First-principles data

Crystal & Space group & Functional & Mean atomic volume [Å3/atom] \\
\hline
TaZn & Fd-3m & DFT-r2SCAN & 15.6 \\
Zn2Ni3F15 & P1 & r2SCAN+U & 11.1 \\